F on O's site next to N on O's site in α-Al2O3 in R-3c (charge -1, spin 1/2, about C1 symmetry, nucleus: O with 4 Al at 1.86 to 1.90 Å, 1.87 Å from the atom with the most spin) was studied in r²SCAN on HSE06 geometries (remark: this charge is never the stable one; the sign means little, as η is near 1), where its e²qQ/h for ¹⁷O equals -1.86 MHz.